Simulation summary

r2SCAN+rVV10 run on amorphous Ta3N5, reaction Ta-N + H2 → Ta-H + H-N of one molecule with one Ta-N bond, at one 2.2 Å bond picked for a low transition state and for a low product, with the attacked Ta bonded to 6 N, and the leaving N to 3 Ta at angles of 94° and 172° to the bond, before the molecule comes (remark: a learned potential made the glass) finished: q_Bader(attacked Ta) = 2.58 e, q_Bader(leaving N) = -1.48 e